First-principles data

| Crystal | Symmetry | Functional | Frequency of the lowest Γ-point optical mode (negative values denote imaginary frequencies) [cm⁻¹] |
|---|---|---|---|
| tetragonal CoPt2Cu | P4/mmm | PET-OMat-S (machine-learned potential) | 78.76 |